WC gives In₄Al₄PNAs₆ (I4̄2m) an effective mass of electrons of 0.04 mₑ.

DFT-r2SCAN predicts that Ti₅ZnGa₂ (I4/mmm) has a ΔHf of -0.32 eV/atom.

DFT-HSE06 predicts that a (112̄0)-oriented MgCd₂HgTe₄ surface (R3m) (slab thickness = 6.9 Å) has a surface energy per unit area of 0.25 J/m².

DFT-HSE06 gives SnGeSi₄ (P3̄m1) a density of states N(E) averaged over approximately EF ± 0.4 eV of 0.045 states/eV per atom.

rev-vdW-DF2 gives a 2D sheet of SrBi₂O₄ (R3̄m) (1 monolayer) an ionization potential of 4.72 eV.

DFT-r2SCAN gives a (110)-oriented Ta₂MoGa surface (P4/mmm) (slab thickness = 7.0 Å) a mean nearest-neighbor separation of 2.717 Å, a slab thickness between the outermost nuclei of 5.442 Å and a shortest interatomic distance of 2.657 Å.

DFT-PBEsol gives a neutral Sn vacancy (V(Sn)) in WSnS₄ (P3̄m1) (48-site supercell, all Δμ = 0 relative to the elemental phases) (remark: doubtful: it includes the strain energy of another functional's geometry) a ΔEf of 2.67 eV.

BLYP gives a (110)-oriented SrPbSe₂ surface (P4/mmm) (slab thickness = 18.4 Å) an ionization potential of 3.88 eV.

r2SCAN+rVV10 gives a (110)-oriented FeAl surface (Imma) (slab thickness = 9.6 Å) a surface energy per unit area of 2.35 J/m².

DFT-HSE06 gives a (101̄0)-oriented Mg₄Au₃In surface (R3̄m) (slab thickness = 6.8 Å) (remark: doubtful: it includes the strain energy of another functional's geometry) a surface energy per unit area of 0.83 J/m².

GFN1-xTB (tight binding) gives an As atom occupying a Se lattice site (As(Se)) (site 4 of 4) in TaW₃Se₈ (Imm2) (on 1 of 16 sublattice sites) a density of states N(E) averaged over approximately EF ± 0.4 eV of 0.442 states/eV per atom.

DFT-r2SCAN gives CoNi₃Au₂Cu₂N₂ (Fmmm) a ΔHf of -0.02 eV/atom.